Computed values

S on the Si site at the (101) twin boundary in MnP-type NiSi, solute swapped for a Si atom 1.8 Å from the plane of the boundary, one per 1.01 nm² of boundary area | DFT (r2SCAN) (remark: not checked against measurements) | ΔE_seg from a substitutional site in bulk NiSi (negative = attractive) -0.25 eV